DFT results

Calculations on Cl at the coincidence interface of Ir(111) with Ta-terminated WC-type TaN(0001) (substituting on the most compressed Ir site, one solute atom per 1.02 nm², matched at 16:13 surface cells, rotated by 13.9°, TaN strained by 2.7% and 2.7%) with r²SCAN (remark: not checked against measurements; an idealized interface, with no sites tried inside the TaN) yield a solute segregation energy, referenced to a substitutional site in bulk Ir (negative values favour segregation) of -0.72 eV.
Calculations on Si at the Σ11 (113)[1-10] symmetric tilt grain boundary in fcc Ir (substituting for Ir 1.3 Å from the boundary plane, one solute atom per 0.86 nm²) with r²SCAN (remark: this method missed its lab check) yield a solute segregation energy, referenced to a substitutional site in bulk Ir (negative values favour segregation) of -0.54 eV.